Calculations on a layer of atomic F on the Ir(111) surface (10.3 F atoms/nm²) with BEEF-vdW on rescaled rev-vdW-DF2 geometries (remark: the same calculation in rev-vdW-DF2 missed its lab check on pure metals) yield a mean adsorption energy per F atom (F taken from gaseous HF minus ½ H2, negative if exothermic) of 0.35 eV.

Calculations on a layer of atomic F on the Al/Ir-terminated IrAl(110) surface (9.8 F atoms/nm²) with rev-vdW-DF2 (remark: this method missed its lab check on pure metals; the layer reconstructs the surface, and other reconstructions may be lower) yield a mean adsorption energy per F atom (F taken from gaseous HF minus ½ H2, negative if exothermic) of -0.81 eV.

Calculations on a layer of atomic F on the Si-terminated C54-TiSi2(111) surface (axes a < b < c, 4.4 F atoms/nm²) with rev-vdW-DF2 (remark: this method missed its lab check on pure metals; the clean surface is partly reconstructed; metastable, as a structure with another adatom moved lies lower) yield a mean adsorption energy per F atom (F taken from gaseous HF minus ½ H2, negative if exothermic) of -1.10 eV.

With RPBE on rescaled rev-vdW-DF2 geometries, we obtain for a layer of atomic F on the W(110) surface (5.3 F atoms/nm²) (remark: the same calculation in rev-vdW-DF2 missed its lab check on pure metals) a mean adsorption energy per F atom (F taken from gaseous HF minus ½ H2, negative if exothermic) of -0.96 eV.

Calculations on a layer of atomic F on the Al-terminated θ-CuAl2(001) surface (5.5 F atoms/nm²) with RPBE on rescaled rev-vdW-DF2 geometries (remark: the same calculation in rev-vdW-DF2 missed its lab check on pure metals) yield a mean adsorption energy per F atom (F taken from gaseous HF minus ½ H2, negative if exothermic) of -1.53 eV.

Calculations on a layer of atomic F on the Al/Ni-terminated NiAl(110) surface (10.0 F atoms/nm²) with rev-vdW-DF2 (remark: this method missed its lab check on pure metals; metastable, as a structure with a displaced host atom lies lower) yield a mean adsorption energy per F atom (F taken from gaseous HF minus ½ H2, negative if exothermic) of -1.12 eV.

With rev-vdW-DF2, we obtain for a layer of atomic F on the Si-terminated tetragonal MoSi2(112) surface (4.8 F atoms/nm²) (remark: this method missed its lab check on pure metals) a mean adsorption energy per F atom (F taken from gaseous HF minus ½ H2, negative if exothermic) of -1.60 eV.

Calculations on a layer of atomic F on the Al/Sc-terminated Al3Sc(111) surface (4.6 F atoms/nm²) with BEEF-vdW on rescaled rev-vdW-DF2 geometries (remark: the same calculation in rev-vdW-DF2 missed its lab check on pure metals) yield a mean adsorption energy per F atom (F taken from gaseous HF minus ½ H2, negative if exothermic) of -1.77 eV.